PET-OMAD-S (machine-learned potential) predicts that Bi3SbS2Te2Se2 [Cm, monoclinic] (remark: doubtful: it includes the strain energy of another functional's geometry) has a mixing enthalpy with respect to Cm Bi3SbS2Te4 and Cm Bi3SbS2Se4 of -13.59 meV per atom.